Calculated properties

hexagonal BaPdSb (P63/mmc, hexagonal); r²SCAN+rVV10; DOS at EF 0.70 per eV per atom
tetragonal Ag3Au4Al (P4/mmm, tetragonal); r2SCAN meta-GGA; reflectivity (450 nm) 68 %; reflectivity (550 nm) 83 %; reflectivity (633 nm) 82 %; reflectivity (650 nm) 82 %